{"compound": "RhPtGe", "space_group": "F-43m", "method": "hybrid DFT (HSE06)", "elastic constant C44 [GPa]": 53.43, "Poisson's ratio (Hill average)": 0.348, "longitudinal speed of sound in a polycrystal [km/s]": 4.840, "transverse speed of sound in a polycrystal [km/s]": 2.338, "elastic Debye temperature [K]": 312.5}